Computed values

With DFT (PBEsol), we obtain for LT-zirconium molybdate (+2% [001] uniaxial strain) (remark: without LO-TO splitting) an ω_max(Γ) of 996 cm^-1.